* Rb2MnInBr6 in Fm-3m: r2SCAN+U+rVV10 density of states at the Fermi level 0.12 per eV per atom